First-principles data

compound	symmetry	case	theory	remark	result
OH-terminated amorphous Ta₂O₅ (4.7 OH nm⁻²)	-	surface O atom (bonded to 2 Ta, and to Ti of the adsorbate; 2.6 Å below the adsorbate-free surface's top heavy atom) beside the adsorbed product of the step O-Ti(OiPr)3* + H2O → O-Ti(OH)(OiPr)2* + iPrOH (earlier: Ti(OiPr)4 binds at O-H and loses OiPr as iPrOH), surface coverage 0.79 nm⁻²	HSE06 ΔSCF on r²SCAN+rVV10 geometries	its lab check passed, but had no case like this; one small patch, and a learned potential made the glass; the surface is metastable, as it has a lower form; the product may have lower forms	core-level O 1s binding energy (from the vacuum level of the adsorbate-free surface, calibrated to one measured line) 535.58 eV; core-level O 1s binding-energy shift (relative to the substrate's own line) 0.26 eV
GaP	F-43m	Cu on Ga's site at the Ga core of the 30° Shockley partial, Burgers vector 1/6⟨112⟩, line along ⟨110⟩, glide plane (111), core structure: glide set, with its core atoms paired along the line, one defect per 15.4 Å of line	r2SCAN	this method missed its lab check in Si	binding energy to the dislocation (positive if they attract, Fermi level 0.42 eV above the valence band) 1.43 eV; binding energy to the dislocation (positive if they attract, Fermi level 1.47 eV above the valence band) -0.12 eV
LaCl₃(101̄0) surface	-	ligand transfer Cl* + Sn(acac)2 → acac* + SnCl(acac), which hands acac to a top La atom (originally bonded to 8 Cl), A = 1.96 nm² per surface cell	rev-vdW-DF2//r²SCAN+rVV10	r2SCAN+rVV10 missed its lab check on barriers	activation barrier (from an intermediate) 0.26 eV; transition-state energy (relative to the separated reactants) -1.02 eV; reverse barrier (from the adsorbed products) 0.48 eV
amorphous indium gallium oxide with an atomic In:Ga ratio of 2:1	-	mean spectrum of 8 random O atoms, undefected host, quenched structure no. 8, broadening width 1 eV, energies corrected to reproduce the experimental peak in ZnO	r²SCAN with half a core hole	such values missed their lab check; a learned potential made the glass	onset of the O K-edge absorption (where the cross-section reaches 0.25 Mb) 531.99 eV; centroid of the O K-edge absorption (over 528 to 548 eV) 538.68 eV; peak energy of the O K-edge absorption (1st of 2 peaks) 536.2 eV; peak energy of the O K-edge absorption (2nd of 2 peaks) 538.6 eV
hexagonal lanthanum oxide	P3̄m1	point defect N_O, M_tot = 2 μ_B at q = +3, M_tot = 1 μ_B at q = +2	HISS	one charge is never the lowest (negative U)	mass-weighted displacement ΔQ between the charge states (+3/+2) 4.37 amu^½ Å; largest displacement of an atom between the charge states (+3/+2) 0.37 Å
CH₃NH₂* → CH₃* + NH₂* on the Mo/Si-terminated tetragonal MoSi₂(110) surface	-	-	harmonic transition-state theory on r²SCAN+rVV10//rev-vdW-DF2	the same calculation in rev-vdW-DF2 missed its lab check on barriers	log10 of the forward rate constant in s⁻¹ (200 °C) -12.1; log10 of the forward rate constant in s⁻¹ (300 °C) -7.7; log10 of the forward rate constant in s⁻¹ (400 °C) -4.5; log10 of the backward rate constant in s⁻¹ (300 °C, per site at unit coverages) -9.3; log10 of the reaction probability per collision from the gas (300 °C) -12.5
amorphous InGaZnO_x (In/Ga/Zn molar ratio 4/1/1)	-	O atom (bonded to 2 In, 1 Ga and 1 Zn; 2.51 Å from the defect) at interstitial H (charge -1; as a hydroxyl; nearest metals Zn at 2.4 Å, In at 2.5 Å, Zn at 2.7 Å, In at 2.8 Å and In at 3.0 Å)	r2SCAN	not checked against measurements; a learned potential made the glass; it may ionize in a larger cell; metals trap two of the electrons, and in HSE06 such forms are almost never as stable as charge +1; without the cell's charged background, about 0.2 eV higher per unit of positive charge; with the core hole its sign may differ	initial-state O 1s binding-energy shift (relative to its element's mean in the defect-free film) 0.43 eV; initial-state O 1s binding-energy shift (relative to the same atom without the defect) 0.01 eV
Ru	P63/mmc	randomly placed Zr atoms on Ru sites, 6.2 per 100 lattice sites, atoms at rest, averaged over directions	LDA + Kubo-Greenwood on PBEsol geometries	-	residual resistivity 27.5 μΩ cm; residual resistivity per defect concentration 4.4 μΩ cm per % of sites
the reaction Al(CH3)2Cl* → Al(CH3)Cl* + CH3* on Al-terminated γ-TiAl(110) precovered with 17.5 F per nm²	-	1.37 nm² cell	r²SCAN+rVV10//rev-vdW-DF2	the same calculation in rev-vdW-DF2 missed its lab check on clean surfaces' barriers; the layer has a lower arrangement that the search missed; the barrier may be too high, as the path starts above the reactants' lowest state; the surface itself rearranges; the search may have missed a lower arrangement of the layer; may include a further rebuilding of the surface; DFT didn't follow the whole path; the slab's lower magnetic state isn't used; it binds differently on the clean surface	energy of the transition state less that on the clean surface, both relative to the gas 1.11 eV
alpha-alumina	R3̄c	Ge_Al-Si_Al pair, charge-state-specific ground-state geometry	DD-r²SCAN	the pair may not be bound; not checked against measurements	lowest principal value of the elastic dipole (positive if it expands the crystal) (charge +2, Fermi level at the valence band top) -6.9 eV; middle principal value of the elastic dipole (positive if it expands the crystal) (charge +2, Fermi level at the valence band top) -6.8 eV; highest principal value of the elastic dipole (positive if it expands the crystal) (charge +2, Fermi level at the valence band top) 10.1 eV
amorphous InGaZnO_x (In/Ga/Zn molar ratio 1/1/2)	-	nearest metal to an H on metal at an O vacancy holding two H (charge +2)	r2SCAN	such values missed their lab check; a learned potential made the glass; some sites include a lasting rearrangement of the glass	size of the quadrupole coupling C_Q of ⁶⁷Zn (mean over 6 sites where that is Zn) 25.2 MHz; size of the quadrupole coupling C_Q of ⁶⁷Zn (lowest of 6 sites where that is Zn) 19.5 MHz; size of the quadrupole coupling C_Q of ⁶⁷Zn (highest of 6 sites where that is Zn) 38.2 MHz; scatter (1σ) of the size of the quadrupole coupling C_Q of ⁶⁷Zn (over 6 sites where that is Zn) 7.1 MHz
C-doped 2H-WSe₂ (P63/mmc) with 2.08% of Se sites substituted (6.7×10²⁰ cm⁻³)	-	layered bulk, neutral dopants in a periodic supercell, undoped r2SCAN+rVV10 lattice parameters, without SOC	r²SCAN on r²SCAN+rVV10 geometries	not checked against measurements	shift on doping of the lowest level into which the conduction band edge splits -0.570 eV; spectral weight of the lowest level into which the conduction band edge splits 8 %; shift on doping of the second-lowest level into which the conduction band edge splits 0.050 eV; spectral weight of the second-lowest level into which the conduction band edge splits 80 %